{"formula": "Ti(NMe2)4 adsorbed on bare NiAl(110)", "case": "molecular adsorption, coverage 1.08 nm⁻²", "xc": "rev-vdW-DF2", "min. d(N–Al), adsorbate N to surface Al [angstrom]": 2.00}